{"compound": "Bi₂S₃ (bismuth sulfide)", "system": "isolated sheet", "method": "HSE06@PBE", "ionization energy [eV]": 6.82}
{"compound": "CdMnO₂", "space_group": "R3̄m", "system": "under biaxial strain of +2.25% in the (0001) plane", "method": "PBE", "remark": "not the ground state; doubtful", "N(E) within ~0.2 eV of E_F [states/eV per atom]": 0.141, "spin polarisation near the Fermi level [%]": 84.71}
{"compound": "Hf₄Zr₂CP₅", "space_group": "Cm", "method": "MACE-MPA-0 (machine-learned potential)", "V/N [Å³/atom]": 16.9}
{"compound": "half-Heusler HfPdSn", "space_group": "F-43m", "method": "PET-OMat-S (machine-learned potential)", "lowest zone-centre optic mode frequency (negative when imaginary) [cm-1]": 142.9}
{"compound": "SrSnS₃", "space_group": "Pnma", "method": "PBE+D3(BJ)", "V/N [Å³/atom]": 22.7}
{"compound": "K₂CoTiO₄", "space_group": "Pmm2", "method": "MACE-MPA-0 (machine-learned potential)", "V/N [Å³/atom]": 13.2}
{"compound": "NiVO₃", "space_group": "Cmcm", "method": "PBEsol", "remark": "doubtful", "V/N [Å³/atom]": 13.2}
{"compound": "Te₃O₄", "space_group": "Pmmm", "system": "2 GPa", "method": "PBE+D3(BJ)", "lattice parameter a [Å]": 5.443, "cell length b [Å]": 6.285, "lattice parameter c [Å]": 8.447, "theoretical density [g/cm^3]": 5.135, "mean NN distance [Å]": 2.077, "minimum first-shell coordination distance d_min of Te [Å]": 1.988}
{"compound": "W2ZrTiN4", "space_group": "Cmmm", "system": "at 2 GPa", "method": "PBE", "N(E) within ~0.2 eV of E_F [states/eV per atom]": 0.491}
{"compound": "GdAgCl₄", "space_group": "Pbcn", "method": "PBE+U", "V/N [Å³/atom]": 28.2}
{"compound": "YGaO₃", "space_group": "P3m1", "method": "RPBE", "remark": "doubtful: it relaxed to a cell whose proportions differ from the given one's by over 8%", "C13 [GPa]": 8.19, "C33 [GPa]": 6.17, "C44 [GPa]": 10.94, "Voigt-Reuss-Hill Poisson ratio ν_VRH": 0.215, "longitudinal acoustic velocity (polycrystalline average) [km s⁻¹]": 3.905, "transverse acoustic velocity v_T in polycrystalline form [km s⁻¹]": 2.354}
{"compound": "ZnFeO2", "space_group": "P4/mmm", "method": "PBEsol", "theoretical density [g/cm^3]": 6.451, "mean NN distance [Å]": 1.990, "lattice parameter a [Å]": 3.746, "lattice parameter c [Å]": 2.811, "mean distance d_avg of the 8 nearest atoms from the Zn site [Å]": 2.342}
{"compound": "TiMo₂ReTe₈", "space_group": "P6̄m2", "system": "3 GPa", "method": "rev-vdW-DF2", "lattice parameter a [Å]": 3.558, "lattice parameter c [Å]": 26.66, "theoretical density [g/cm^3]": 8.221, "mean NN distance [Å]": 2.724, "minimum first-shell coordination distance d_min of Mo [Å]": 2.727, "maximum first-shell bond length around molybdenum [Å]": 2.737}
{"compound": "MgMnCo2Ag2", "space_group": "P21/m", "method": "SevenNet-l3i5 (machine-learned potential)", "ΔH_f [eV per atom]": 0.08}
{"compound": "TaSbO₅", "space_group": "Amm2", "method": "PET-OMAD-S (machine-learned potential)", "V/N [Å³/atom]": 13.8}
{"compound": "SnSi₂", "space_group": "I4/mmm", "system": "under biaxial strain of -0.75% in the (110) plane", "method": "PBEsol", "ε_⊥ (normal to the (110) plane) [%]": 0.157}
{"compound": "Ga₂Al₃BP₆", "space_group": "P3m1", "method": "PET-OMAD-S (machine-learned potential)", "V/N [Å³/atom]": 18.8}
{"compound": "TiMoS4", "space_group": "P-6m2", "system": "at 0.5 GPa", "method": "optB88-vdW", "density of states at the Fermi energy [states/eV per atom]": 0.201}
{"compound": "CdZnSc4O8", "space_group": "F-43m", "method": "optB88-vdW", "ΔH_f [eV per atom]": -3.25}
{"compound": "ZnPbSTe", "space_group": "R3m", "method": "LDA", "remark": "doubtful: it relaxed to a cell whose proportions differ from the given one's by over 8%", "shear modulus (VRH average) [GPa]": 23.27, "isotropic Young's modulus in the Voigt–Reuss–Hill (VRH) scheme [GPa]": 62.44, "C11 [GPa]": 97.36, "C12 [GPa]": 51.45, "C13 [GPa]": 53.67, "C33 [GPa]": 81.87}
{"compound": "rock-salt indium nitride", "method": "PBEsol+SOC", "N(E) within ~0.2 eV of E_F [states/eV per atom]": 0.083}
{"compound": "CdMn4S5", "space_group": "R-3m", "system": "+0.75% biaxial strain in the (0001) plane", "method": "PW91", "N(E) within ~0.2 eV of E_F [states/eV per atom]": 0.445, "spin polarisation near the Fermi level [%]": -11.76, "largest atomic spin magnetic moment [μ_B]": 4.239}
{"compound": "ZrSiGe2", "space_group": "Amm2", "method": "PBE", "theoretical density [g/cm^3]": 5.231, "mean NN distance [Å]": 2.543, "lattice parameter a [Å]": 4.033, "cell length b [Å]": 3.639, "lattice parameter c [Å]": 11.45, "mean distance d_avg of the 4 nearest atoms from the Zr site [Å]": 2.739}
{"compound": "Zn₆SSe₅", "space_group": "P3m1", "method": "AM05", "remark": "without LO-TO splitting", "highest optical phonon frequency at Γ [cm-1]": 339}